C15H19NO (P-1) by r2SCAN+rVV10 shifted to the HSE06 gap => long-wavelength refractive index 1.77, ε∞ 3.12, index of refraction at 589 nm 1.84, long-wavelength refractive-index anisotropy 0.399, birefringence at a wavelength of 589 nm 0.523, energy at which direct absorption first reaches 1 per micrometre 3.55 eV
CsTl2GaF6 (cesium thallium gallium fluoride) (R-3m) by r2SCAN => conduction-band effective mass 0.63 m₀